{"compound": "γ-MgH₂", "space_group": "#60", "method": "r²SCAN + spin-orbit coupling", "spin-orbit-induced spin splitting in the valence band [meV]": 0.00, "valence-band spin-splitting coefficient α [eV Å]": 0.00, "spin splitting ΔCB [meV]": 0.00, "conduction-band spin-splitting coefficient α [eV Å]": 0.00}
{"compound": "C18H12O14Y2", "space_group": "P-1", "method": "r²SCAN + spin-orbit coupling", "spin-orbit-induced spin splitting in the valence band [meV]": 0.00, "valence-band spin-splitting coefficient α [eV Å]": 0.00, "spin splitting ΔCB [meV]": 0.00, "conduction-band spin-splitting coefficient α [eV Å]": 0.00}
{"compound": "orthorhombic Cs₂AgVS₄", "space_group": "#70", "method": "r²SCAN + spin-orbit coupling", "spin-orbit-induced spin splitting in the valence band [meV]": 0.00, "valence-band spin-splitting coefficient α [eV Å]": 0.00, "spin splitting ΔCB [meV]": 0.00, "conduction-band spin-splitting coefficient α [eV Å]": 0.00}
{"compound": "RbBiIn2Br6", "space_group": "R3", "method": "r²SCAN + spin-orbit coupling", "spin-orbit-induced spin splitting in the valence band [meV]": 48, "spin splitting ΔCB [meV]": 100, "conduction-band spin-splitting coefficient α [eV Å]": 0.40}
{"compound": "triclinic BaGeB₂Se₆", "space_group": "#1", "method": "r²SCAN + spin-orbit coupling", "spin-orbit-induced spin splitting in the valence band [meV]": 6, "valence-band spin-splitting coefficient α [eV Å]": 0.15, "spin splitting ΔCB [meV]": 27}
{"compound": "tetragonal ZrTiSnO₆", "space_group": "#102", "method": "r²SCAN + spin-orbit coupling", "spin-orbit-induced spin splitting in the valence band [meV]": 0.00, "spin splitting ΔCB [meV]": 0.00}
{"compound": "trigonal SnP₂O₆F₂", "space_group": "#147", "method": "r²SCAN + spin-orbit coupling", "spin-orbit-induced spin splitting in the valence band [meV]": 0.00, "valence-band spin-splitting coefficient α [eV Å]": 0.00, "spin splitting ΔCB [meV]": 0.00, "conduction-band spin-splitting coefficient α [eV Å]": 0.00}
{"compound": "triclinic C₁₀H₁₀N₄", "space_group": "#2", "method": "r²SCAN + spin-orbit coupling", "spin-orbit-induced spin splitting in the valence band [meV]": 0.00, "valence-band spin-splitting coefficient α [eV Å]": 0.00, "spin splitting ΔCB [meV]": 0.00, "conduction-band spin-splitting coefficient α [eV Å]": 0.00}
{"compound": "SrCaAl2Si2N6", "space_group": "P1", "method": "r²SCAN + spin-orbit coupling", "spin-orbit-induced spin splitting in the valence band [meV]": 1, "spin splitting ΔCB [meV]": 0.00}
{"compound": "tetragonal Na₂Nb₂O₅Cl₂", "space_group": "#139", "method": "r²SCAN + spin-orbit coupling", "spin-orbit-induced spin splitting in the valence band [meV]": 0.00, "valence-band spin-splitting coefficient α [eV Å]": 0.00, "spin splitting ΔCB [meV]": 0.00, "conduction-band spin-splitting coefficient α [eV Å]": 0.00}
{"compound": "orthorhombic CsYBeSe₃", "space_group": "#63", "method": "r²SCAN + spin-orbit coupling", "spin-orbit-induced spin splitting in the valence band [meV]": 0.00, "valence-band spin-splitting coefficient α [eV Å]": 0.00, "spin splitting ΔCB [meV]": 0.00, "conduction-band spin-splitting coefficient α [eV Å]": 0.00}
{"compound": "monoclinic CuIn₂Se₃I", "space_group": "#8", "method": "r²SCAN + spin-orbit coupling", "spin-orbit-induced spin splitting in the valence band [meV]": 3, "valence-band spin-splitting coefficient α [eV Å]": 0.33, "spin splitting ΔCB [meV]": 0.00, "conduction-band spin-splitting coefficient α [eV Å]": 0.21}